First-principles data

Task: estimate the DFT (PBEsol) result for a (110)-oriented surface of sinoite (Si₂N₂O) (18.8 Å film).
Answer: surface formation energy 1.9 J/m²

Task: estimate the DFT (PBE) result for a PdHfSi(001) slab in Pnma, orthorhombic (7.5 Å film) (remark: doubtful: it includes the strain energy of another functional's geometry).
Answer: surface formation energy 2.3 J/m²

Task: estimate the DFT-LDA result for a NiTiSi₄(11-20) slab in R-3m, rhombohedral (5.5 Å film).
Answer: surface formation energy 1.8 J/m²

Q: What does AM05 give for a SbAs(11-20) slab in R3m, rhombohedral (8.1 Å film)?
A: The surface formation energy is 0.4 J/m².

Task: estimate the DFT (PBE) result for a rock-salt NbC(001) slab (6.7 Å film).
Answer: surface formation energy 1.4 J/m²
Experimentally, NbC (Fm-3m) has a mean surface energy of 2.35 J/m².

Task: estimate the optB88-vdW result for an ordered Al₀.₅Ga₀.₅As(010) slab in Cm, monoclinic (17.9 Å film) (remark: doubtful: it includes the strain energy of another functional's geometry).
Answer: surface formation energy 0.8 J/m²

Task: estimate the DFT (PBE) result for a Ge₂BiSbTe₅(010) slab in Cm, monoclinic (9.1 Å film) (remark: doubtful: it includes the strain energy of another functional's geometry).
Answer: surface formation energy 0.2 J/m²

Q: What does PET-MAD-S 1.6 (machine-learned potential) give for a SnPbSeTe(11-20) slab in R3m, rhombohedral (8.9 Å film)?
A: The surface formation energy is 0.2 J/m².

Q: What does DFT-LDA give for the (001) surface of α-cristobalite GeO2 in P41212 (9.0 Å film) (remark: doubtful: it includes the strain energy of another functional's geometry)?
A: The surface formation energy is 1.7 J/m².

Q: What does DFT (PBE) give for a CoRh(11-20) slab in R-3m, rhombohedral (5.3 Å film)?
A: The surface formation energy is 2.2 J/m².

Q: What does DFT (PBE) give for the (100) surface of TiNiSi2 in Pmmn (7.7 Å film) (remark: doubtful: it includes the strain energy of another functional's geometry)?
A: The surface formation energy is 1.2 J/m².

Q: What does DFT (PBEsol) give for a corundum-type In₂O₃(0001) slab (4.9 Å film)?
A: The surface formation energy is 1.2 J/m².

Q: What does DFT-LDA give for the (110) surface of FeNiB in Fmmm (7.1 Å film) (remark: doubtful: it includes the strain energy of another functional's geometry)?
A: The surface formation energy is 3.1 J/m².

Task: estimate the EAM (force field) result for the (110) surface of NiCu2 in Fm-3m (7.5 Å film).
Answer: surface formation energy 1.9 J/m²

Q: What does DFT (PBEsol) give for the (110) surface of CoNi2Si6 in Immm (12.3 Å film)?
A: The surface formation energy is 1.4 J/m².

Q: What does DFT (PBE) give for the (311) surface of Rh in Fm-3m (11.4 Å film) (remark: doubtful: it includes the strain energy of another functional's geometry)?
A: The surface formation energy is 2.4 J/m².

Q: What does DFT (PBE) give for a MgLiAs(110) slab in F-43m, cubic (6.6 Å film)?
A: The surface formation energy is 0.7 J/m².

Task: estimate the SevenNet-l3i5 (machine-learned potential) result for a Ni₂BaAsP(100) slab in I4mm, tetragonal (4.0 Å film).
Answer: surface formation energy 0.6 J/m²

Task: estimate the PET-OMAD-S (machine-learned potential) result for the (001) surface of rock-salt LaSe in Fm-3m (18.3 Å film).
Answer: surface formation energy 0.5 J/m²

Q: What does DFT (PBE) give for an AuNiMn₂(110) slab in P4/mmm, tetragonal (6.3 Å film)?
A: The surface formation energy is 1.3 J/m².

Q: What does vdW-DF-C09 give for an ordered SnSi₁.₅Ge₁.₅C(11-20) slab in R3m, rhombohedral (5.6 Å film) (remark: doubtful: it includes the strain energy of another functional's geometry)?
A: The surface formation energy is 0.7 J/m².

Q: What does rigid-ion Morse (force field) give for a NiSrO₂(001) slab in Cmcm, orthorhombic (5.6 Å film)?
A: The surface formation energy is 1.1 J/m².

Task: estimate the DFT (PBE) result for a MoW₂Si₆(001) slab in C2/m, monoclinic (17.9 Å film).
Answer: surface formation energy 2.7 J/m²

Q: What does MACE-MPA-0 (machine-learned potential) give for the (0001) surface of MoRu3 in P63/mmc (8.6 Å film)?
A: The surface formation energy is 2.4 J/m².

Q: What does DFT (PBEsol) give for the (010) surface of MnCoP in Pnma (5.1 Å film)?
A: The surface formation energy is 2.5 J/m².

Task: estimate the DFT (PBE) result for a rutile-type SiO₂(001) slab (5.4 Å film) (remark: doubtful: it includes the strain energy of another functional's geometry).
Answer: surface formation energy 0.6 J/m²
When SiO2 (phase not stated) is measured, the mean surface energy is 0.287 J/m².

Task: estimate the DFT (PBEsol) result for the (100) surface of rutile TiO2 in P42/mnm (6.9 Å film).
Answer: surface formation energy 0.9 J/m²
Experiment gives TiO2 (rutile, P42/mnm) a mean surface energy of 2.2 J/m² (anhydrous surface).

Q: What does SevenNet-l3i5 (machine-learned potential) give for the (100) surface of AlNO4 in I-4 (6.9 Å film)?
A: The surface formation energy is -0.6 J/m².

Task: estimate the r2SCAN+D3(BJ)-ATM result for a Hg(11-20) slab in P6₃/mmc, hexagonal (6.5 Å film).
Answer: surface formation energy 0.3 J/m²

Task: estimate the vdW-DF-C09 result for the (001) surface of RuO2 in P42/mnm (4.6 Å film) (remark: doubtful: it includes the strain energy of another functional's geometry).
Answer: surface formation energy 2.6 J/m²

Task: estimate the DFT (PBE) result for an ordered Cd₀.₅Hg₀.₅Te(11-20) slab in P3m1, trigonal (4.6 Å film) (remark: doubtful: it includes the strain energy of another functional's geometry).
Answer: surface formation energy 0.1 J/m²

Task: estimate the DFT (PBE) result for a NbTa₂C₃(100) slab in C2/m, monoclinic (20.0 Å film) (remark: doubtful: it includes the strain energy of another functional's geometry).
Answer: surface formation energy 1.6 J/m²